First-principles data

When NbWTi2O8 (niobium tungsten titanium oxide) in Immm is calculated with r²SCAN (remark: doubtful: it includes the strain energy of another functional's geometry), the energy of mixing from WTiO4 and NbTiO4 in the Cmmm structure is -1.189 meV/atom.